Q: What does LDA give for Heusler FeCo₂Ge (Fm3̄m) (+0.8% uniaxial strain parallel to [111])?
A: The mean density of states in a window of roughly ±0.2 eV centred on E_F is 1.390 states/eV per atom, the mean Fermi velocity ⟨v_F⟩ is 1.875 10⁵ m/s, the electron spin polarization in an energy window around E_F is -70.27 % and the largest local spin magnetic moment μ_spin is 2.668 Bohr magnetons.